DFT results

crystal & symmetry & case & method & remark & result \\
\hline
zeolite Li-A(BW) (LiAlSiO$_4$·H$_2$O) & - & conduction electrons & r²SCAN + SOC & - & S (600 K, doping 1e+18 cm⁻³) -498 μV/K; S (600 K, doping 1e+19 cm⁻³) -302 μV/K; S (600 K, doping 1e+20 cm⁻³) -127 μV/K \\
Ba$_2$S$_3$ & I4$_1$md & - & r²SCAN+rVV10 and r²SCAN & - & frequency of the strongest Raman-active phonon 478 1/cm; percentage of the total Raman spectral area in the strongest line 27; scattering efficiency of the strongest Raman-active phonon 160 ×10⁻⁹ per cm per sr; Raman efficiency (total) 610 ×10⁻⁹ per cm per sr; mean optical dielectric constant 4.90 \\
Sr$_4$FeRuO$_8$ & Cmmm & - & r²SCAN+U & - & cell volume per atom 14 Å^3/atom \\
NaSr$_3$NbO$_6$ & R-3c & temperature: 600 K & DFT (r2SCAN) & - & κ$_{lat}$ (a axis) 2.1 W/(m K); lattice contribution to the b-axis thermal conductivity 2.1 W/(m K); c-axis lattice thermal conductivity 2.3 W/(m K) \\
NaLa(SO4)2·H2O & P3121 & - & DFT (r2SCAN) & signs depend on the cell's orientation & d$_{11}$ (SHG) -0.01 pm/V \\
X2-Lu$_2$SiO$_5$ & C2/c & temperature: 300 K & DFT (r2SCAN) & - & frequency ω at which the normalized cumulative κ$_L$ reaches 50% 47 1/cm; frequency ω at which the normalized cumulative κ$_L$ reaches 90% 143 1/cm \\
BiSiSe$_3$ & R-3 & temperature: 300 K & r²SCAN+rVV10 & - & frequency ω at which the normalized cumulative κ$_L$ reaches 50% 24 1/cm; frequency ω at which the normalized cumulative κ$_L$ reaches 90% 69 1/cm \\
SrAlSiN$_3$ & P2$_1$ & - & DFT (r2SCAN) & - & C11 310 GPa; C12 70.4 GPa; C13 128 GPa; C22 373 GPa; C23 90.2 GPa; C33 289 GPa \\